{"compound": "Cs₃ClBr₂(101̄0) surface", "space_group": "P3̄m1", "system": "film thickness 17.4 Å", "method": "PBEsol", "remark": "doubtful: two programs disagree under PBEsol", "conduction band minimum below the vacuum level [eV]": 0.99}
{"compound": "YAsS(010) surface", "space_group": "Pnma", "system": "film thickness 7.5 Å", "method": "LDA", "conduction band minimum below the vacuum level [eV]": 4.59}